Calculated properties

| Crystal | Symmetry | System | Theory | Remark | Result |
|---|---|---|---|---|---|
| solid Fe(C6H4N)(C5H5) (C6H4N has SMILES [N-]=C=C1C=CC=C1) | - | molecular crystal, space group P212121, 4 formula units per primitive cell | rev-vdW-DF2 | this method missed its lab check on differences between like compounds; probably too high, as the crystal has no thermal expansion or disorder | sublimation entropy at 298 K and 1 bar 201 J/(mol K) |
| cubic Y2O3 | Ia-3 | Ca on Y's site next to N on O's site, charge +2, spin 1, on the Y site with 6 O at a mean 2.28 Å, about C1 symmetry, nucleus: N with 1 O at 1.26 Å, 1 Ca at 2.45 Å and 2 Y at 2.67 to 2.70 Å, part of the defect and with the most spin | r2SCAN on HSE06 geometries | - | quadrupole coupling eQVzz/h of ¹⁴N 2.25 MHz; net spin on the atom (in its Voronoi cell) 1.291 electrons |
| one Hf atom on free-standing monolayer 1H-MoSe2 with a vacancy of one Mo and all its six Se neighbours | - | - | RPBE on r2SCAN+rVV10 geometries | not checked against measurements; the empty opening is metastable; leaving the opening costs more | barrier to pass through the sheet from its deepest site 0.44 eV |
| CdTe | - | Ru incorporated on the Cd sublattice, spin magnetic moments of 4 and 3 μB in charge states 0 and -1, respectively | DD-r2SCAN | such values missed their lab check | emission width at 0 K (electron capture at charge 0) 0.11 eV; emission width at 0 K (hole capture at charge -1) 0.10 eV |
| Al(CH3)2Cl + (CH3)3CNH2 → Al((CH3)3CNH)(CH3)Cl + CH4 (protonolysis, gas phase) | - | - | PBE0-D3(BJ)//ωB97X-D3(BJ) | the same calculation in ωB97M-V missed its lab check on activation energies | activation enthalpy at 298 K (from separated reactants, singlet path) -2.0 kJ/mol |
| Si(100)-(2×1), with one Br on each dimer atom | - | In atom (in C2H6In; bonded to 2 C, and to Br of the surface) of reacted InMe3 (split into C2H6BrIn (with Br from the slab, with no bond to the surface) and CH3 (on Si)), coverage 0.85 per nm² | r2SCAN+rVV10 | other products may be lower | shortest bond length In-C 2.14 Å; longest bond length In-C 2.15 Å; bond length In-Br (to the surface) 2.54 Å; height above the adsorbate-free surface's top heavy atom 2.9 Å |
| Li-P codoped zincblende GaN with 4.17% and 4.17% of the cations replaced, respectively | - | relaxed lattice parameters and positions (zero stress), one Ga44Li2P2N48 SQS, no configurational averaging | r2SCAN+rVV10 | - | effective coordination number of Ga 3.9; mean bond length of Ga 1.939 Å; effective coordination number of P 4.0; mean bond length of P 1.683 Å; effective coordination number of Li 3.8; mean bond length of Li 1.993 Å |
| unmodified niobium (110) | - | ordered monolayer of the carboxylic acid C9H18O2 (R-COOH → RCOO* + ½ H2, R = octyl), Γ = 5.21 molecules nm⁻², 2/cell | BEEF-vdW on rev-vdW-DF2 geometries | not checked against measurements; a carboxylate has bent over, and binds through its carbon too | reaction energy per molecule (from the uncoated surface and the gas, negative if favourable) -2.96 eV |
| Rh(C2H4)2Cp adsorbed on Rh(211) precovered with 7.3 CO per nm² | - | 1.78 nm² surface supercell | optB88-vdW//rev-vdW-DF2 | the same calculation in rev-vdW-DF2 missed its lab check on clean surfaces | formation energy (against Rh(C2H4)2Cp(g)) -1.48 eV; change in adsorption energy from the clean surface (positive if weaker) 1.43 eV |
| bare, distorted (100) surface of cubic TaN | - | surface N atom (bonded to 5 Ta, and to W of the adsorbate; 0.5 Å below the adsorbate-free surface's top heavy atom) beside intact adsorbed WF6, θ = 0.65 nm⁻² | r2SCAN ΔSCF on r2SCAN+rVV10 geometries | its lab check passed, but had no case like this; the thin slab distorts; the surface is metastable, as it has a lower form; a lower magnetic state wasn't used; the slab is probably too thin, so it may be 0.4 eV off; a bond of the surface opens | core-level N 1s binding energy (from the Fermi level, calibrated to one measured line) 397.50 eV; core-level N 1s binding-energy shift (relative to the substrate's own line) -0.93 eV; initial-state part of the N 1s shift (relative to the substrate's own line) -0.97 eV; final-state (screening) part of the N 1s shift (relative to the substrate's own line) 0.04 eV |
| In-Ga-O in the amorphous phase (In:Ga at. ratio 3:1) | - | In atom (bonded to 6 O; to 5 O without the defect; 3.61 Å from the defect) at interstitial H (charge -1; as H on metal; nearest metals Ga at 1.6 Å, In at 2.4 Å, In at 3.1 Å, In at 3.3 Å and Ga at 3.6 Å) | r²SCAN | not checked against measurements; a learned potential made the glass; usually not the lowest form at this charge; includes a lasting rearrangement of the glass; without the cell's charged background, about 0.2 eV higher per unit of positive charge; with the core hole its sign may differ | initial-state In 1s binding-energy shift (relative to its element's mean in the defect-free film) -0.42 eV; initial-state In 1s binding-energy shift (relative to the same atom without the defect) -0.51 eV |
| gas-phase proton-transfer reaction Pt(CH3O)F5 + CH3OH → Pt(CH3O)2F4 + HF | - | - | transition-state theory with Eckart tunneling on PW6B95-D3(BJ)//ωB97X-D3(BJ) | the same calculation in ωB97M-V missed its lab check on rates; a species has a lower, rearranged form; one step's saddle wasn't found in DFT; overstated, as the saddle lies below the reactants; strong spin-orbit coupling is left out | log10 of the rate constant in cm³ molecule⁻¹ s⁻¹ (100 °C, high-pressure limit) -14.1; log10 of the rate constant in cm³ molecule⁻¹ s⁻¹ (200 °C, high-pressure limit) -14.1; log10 of the rate constant in cm³ molecule⁻¹ s⁻¹ (300 °C, high-pressure limit) -14.0; log10 of the rate constant in cm³ molecule⁻¹ s⁻¹ (400 °C, high-pressure limit) -13.9 |
| vacant oxygen site near the boundary between (11-20)-oriented ZnO and its amorphous Al2O3 overlayer | - | a-Al2O3 side, 1.3 Å from interface 2, local coordination 2 Al + 1 Zn | HISS | one site in one model; shallow levels aren't counted; a lower structure may be missing | stable charge across the gap of ZnO 2 e |
| Mn diffusion along the coincidence interface of Cu(111) with O-terminated α-Al2O3(0001) | - | matched at 13:4 surface cells, rotated by 13.9°, Al2O3 strained by -4.2% and -4.2% | GGA-PBEsol | the same calculation in r2SCAN missed its lab check; an idealized interface | energy of the substitutional Mn above the most stable state of Mn there 0.00 eV |
| first intermediate in the aqueous cleavage of the Si-Si bond of Si(OH)3-SiH(SiH3)2 (a cluster model of silicon) by water | - | 3 further explicit waters, in pure water, associative path; at this point: adduct | ωB97M-V/SMD//B3LYP-D4 | - | Si-Si Wiberg bond order (bond to the leaving group) 0.85; intrinsic atomic orbital charge on the central Si 1.55 e; intrinsic atomic orbital charge on the leaving Si -0.10 e |
| borophosphosilicate glass (Si28B6P4O75, B:P:Si = 3:2:14) | - | reaction B-O + CH3OH → B-OCH3 + H-O of one molecule with one B-O bond, at a representative 1.35 Å B–O bond, attacked B coordinated by 3 O, leaving O by 1 B and 1 Si, B–O–Si angle 149° | PBE0-D3(BJ) on r2SCAN+rVV10 geometries | the glass is a bond-switching model | theoretical gap of the cell at Γ (before the molecule comes) 7.73 eV; theoretical gap of the cell at Γ (with the molecule beside it, before it reacts) 7.75 eV |